* hafnium(IV) carbide (Fm-3m), Ru dissolved, chemical-potential range limited by precipitation of the pure elements or by vacancies forming spontaneously, without other compounds as competing phases: r2SCAN meta-GGA (remark: this method missed its lab check; this route is in doubt) Hf-rich equilibrium activation enthalpy of diffusion via V_Hf, with its most stable site as the zero of energy 11.73 eV, equilibrium activation energy for diffusion by the Hf vacancy mechanism, relative to its most stable site (C-rich limit) 10.29 eV
* hafnium diboride (P6/mmm), Li dissolved, chemical-potential range limited by precipitation of the pure elements or by vacancies forming spontaneously, without other compounds as competing phases: PBEsol on r2SCAN geometries (remark: the same calculation in r2SCAN missed its lab check; may not be converged with the cell's size; this route is in doubt) Hf-rich equilibrium activation enthalpy of diffusion via V_Hf, with its most stable site as the zero of energy 10.69 eV, equilibrium activation energy for diffusion by the Hf vacancy mechanism, relative to its most stable site (B-rich limit) 7.45 eV